Computed values

[r2SCAN] amorphous InGaZnO4 (cooled at 3 K/ps), O atom (neighbours Ga at 1.82 Å (which has 4 O), Zn at 1.98 Å (5 O), Zn at 2.03 Å (4 O), In at 2.24 Å (6 O); 2.3 Å from the defect) at an O vacancy (charge +2; the missing O was bonded to 2 Ga and 2 Zn; nearest metals Ga at 2.1 Å, Zn at 2.2 Å, Zn at 2.3 Å, Ga at 2.3 Å and In at 3.4 Å) (remark: such values missed their lab check; a learned potential made the glass; the sign means little, as η is near 1): C_Q(¹⁷O) = -2.66 MHz, electric-field-gradient (EFG) asymmetry η = 0.92
[LAK on r2SCAN geometries] amorphous In-Ga-Zn-O (In:Ga:Zn = 1:1:2), O atom (bonded to 1 In, 1 Ga and 2 Zn; 2.67 Å from the defect) at interstitial H (charge -1; as H on metal; nearest metals Zn at 1.7 Å, In at 1.9 Å, Zn at 3.2 Å, Ga at 3.3 Å and Ga at 3.3 Å) (remark: such values missed their lab check; a learned potential made the glass; usually not the lowest form at this charge): C_Q(¹⁷O) = -2.44 MHz